Calculated properties

Task: estimate the r²SCAN+rVV10 result for the reaction Ta-O + CH3OH → Ta-OCH3 + H-O of one molecule with one Ta-O bond in glassy Ta2O5 (product structure, from one representative bond of length 2.11 Å between the attacked Ta (bound to 6 O) and the departing O (bound to 3 Ta, at 104° and 127° to the bond)) (remark: a learned potential made the glass; other bonds change too; the attacked bond doesn't fully break).
Answer: Ta···O separation of the attacked centre and the leaving atom 2.19 Å, separation between the Ta under attack and the incoming molecule's O 2.10 Å, internuclear distance r from the transferred H to the O of the attacking molecule 3.67 Å and r(leaving O···transferred H) 1.03 Å